Crystal & Symmetry & System & Functional & Result \\
\hline
cubic gallium nitride & - & missing N atom & r2SCAN with HSE06 band edges & 0–0 transition energy for electron capture starting from charge state +2 2.71 eV; relaxation energy E_rel (electron capture, initial charge +2) 0.84 eV; mean energy of the phonons coupled to electron capture by a center of charge +2 38 meV; lower limit on the Huang–Rhys factor for electron capture by a center of charge +2 21.8; classical barrier for electron capture by multiphonon emission at a center of charge +2 1.05 eV; PL band maximum ħω_max for radiative capture of a CBM electron in charge state +2 1.87 eV \\
HfSiO4 (hafnium silicate) & I4_1/amd, tetragonal & Ti incorporated on the Si sublattice & hybrid DFT (HSE06) & zero-phonon line (ZPL) for hole capture at q = -1 5.45 eV; relaxation energy for hole capture in charge state -1 1.19 eV; mean phonon energy Eph for capture of a hole by the -1 charge state 92 meV; S (Huang–Rhys, lower bound) for h⁺ capture at q = -1 12.8; classical hole capture barrier (q = -1) 3.83 eV; luminescence band maximum for radiative capture of a hole by the defect with charge -1 4.26 eV \\